DFT results

Calculations on Br substituting for S (Br_S) (site 3 of 3) in 6H-zinc sulfide (with 16.7% bromine) with revPBE yield a computed widest gap near the Fermi level of 0.917 eV and a computed gap between filled and empty levels of 0.000 eV. In experiments on undoped ZnS (6H, P63mc), the band gap is 3.84 eV.
With hybrid DFT (HSE06), we obtain for Hf2ZrSe6 in P-3m1 a computed widest gap near the Fermi level of 0.764 eV and a computed gap between filled and empty levels of 0.764 eV.